Computed values

According to rev-vdW-DF2, one molybdenum atom incorporated substitutionally on the silicon sublattice of TiSi2 (C54 phase) 4.6 Å below the Si/Ti-terminated (131) surface (axes chosen so that a < b < c) (remark: this method missed its lab check on pure metals) has a substitution energy E_sub (Mo on the Si site, elemental solid reference states) of 1.69 eV.

According to BEEF-vdW on rescaled rev-vdW-DF2 geometries, Nb_Mo defect 1.7 Å beneath the Si-terminated hexagonal MoSi2(10-11) surface (remark: the same calculation in rev-vdW-DF2 missed its lab check on pure metals) has a substitution energy E_sub (Nb on the Mo site, elemental solid reference states) of -0.29 eV and a segregation energy E_seg with respect to the same type of site at a depth of 4.6 Å (negative if this site is favoured) of -0.16 eV.

At the rev-vdW-DF2 level, substitutional Mo at the Si site 0.7 Å below the Si/Ti-terminated TiSi(210) surface (lattice constants b < c < a) (remark: this method missed its lab check on pure metals) shows a substitution energy E_sub (Mo on the Si site, elemental solid reference states) of 2.45 eV and a segregation energy E_seg with respect to the same type of site at a depth of 5.0 Å (negative if this site is favoured) of -0.34 eV.

According to RPBE on rescaled rev-vdW-DF2 geometries, one Pd-for-Si substitution 6.1 Å deep in CoSi2(111) with Si termination (remark: the same calculation in rev-vdW-DF2 missed its lab check on pure metals; the thin clean slab is slightly more stable with its upper planes slid) has a substitution energy E_sub (Pd on the Si site, elemental solid reference states) of 0.77 eV.